DFT results

The reaction Ta-N + HBr → Ta-Br + H-N of one molecule with one Ta-N bond in amorphous Ta3N5 (at one 2.06 Å bond picked for a low transition state, with the attacked Ta bonded to 6 N, and the leaving N to 3 Ta at angles of 103° and 119° to the bond) was studied in PBE0-D3(BJ) on r²SCAN+rVV10 geometries (remark: a learned potential made the glass; the molecule falls apart with no barrier; the attacked bond doesn't fully break), where its calculated gap of the cell at Γ (in the product) equals 2.99 eV.
Within r²SCAN+rVV10, the reaction Mg-O + NH3 → Mg-NH2 + H-O of one molecule with one Mg-O bond in MgSiO3 in non-crystalline form (one site picked for a low TS, d(Mg–O) = 1.91 Å, CN(attacked Mg) = 5 O, CN(leaving O) = 1 Si + 2 Mg, angles to the bond at O = 88°, 170°) (remark: a learned potential made the glass; the attacked bond doesn't fully break) is found to have a calculated gap of the cell at Γ (at the transition state) of 4.49 eV and a calculated gap of the cell at Γ (in the product) of 4.52 eV.